First-principles data

[RPBE] rhombohedral GeSc₂TiO₆ (R3, rhombohedral) (remark: doubtful): direction-averaged hole mass mh (harmonic mean) = 7.180 m0
[PBE+D3(BJ)] trigonal ordered AlAs₀.₅Sb₀.₅ (P3m1, trigonal), [0001] axis strained by +2%, remaining dimensions unchanged: direction-averaged hole mass mh (harmonic mean) = 0.214 m0, ΔE vs. the undeformed cell = 4.107 meV per atom, uniaxial stress σ (positive in tension) = 2.511 GPa
[DFT (PBEsol)] Pb2SnHfO6 (R3m), -1.5% uniaxial strain along [11-20] (remark: doubtful): direction-averaged hole mass mh (harmonic mean) = 0.957 m0
[PBEsol+U] tetragonal TiSiO₄ (I4₁md, tetragonal), lattice fixed to that of GeSiO₄: direction-averaged hole mass mh (harmonic mean) = 1.552 m0
[DFT (r2SCAN)] monoclinic ordered LiTa₀.₅Nb₀.₅O₃ (C2, monoclinic), +2% biaxial strain parallel to (100) (remark: doubtful): direction-averaged hole mass mh (harmonic mean) = 1.551 m0
[DFT (r2SCAN)] Al2PAs (P3m1): direction-averaged hole mass mh (harmonic mean) = 0.384 m0
[DFT (r2SCAN)] monoclinic ordered Sn₀.₅Si₀.₅O₂ (P2, monoclinic), [100] axis strained by +3%, remaining dimensions unchanged: direction-averaged hole mass mh (harmonic mean) = 4.818 m0
[PBEsol+D3] zinc blende GaP (F4̄3m, cubic), -1.2% biaxial strain parallel to (001): direction-averaged hole mass mh (harmonic mean) = 0.197 m0 [observed: unstrained GaP (F-43m): hole mass = 0.5 m_e (298 K)]
[DFT (r2SCAN)] hexagonal ordered In₀.₅Ga₀.₅S (P6̄m2, hexagonal): direction-averaged hole mass mh (harmonic mean) = 0.415 m0
[mBJ] rhombohedral PbSi₅C₄Ge₂ (R3, rhombohedral): direction-averaged hole mass mh (harmonic mean) = 0.436 m0
[PBE+D3(BJ)] CdSSe4 (Pmn21), -1.6% uniaxial strain along [100]: direction-averaged hole mass mh (harmonic mean) = 0.386 m0, ΔE vs. the undeformed cell = 1.309 meV per atom, uniaxial stress σ (positive in tension) = -0.792 GPa
[vdW-DF-C09] orthorhombic SbBN₂ (Amm2, orthorhombic): direction-averaged hole mass mh (harmonic mean) = 1.577 m0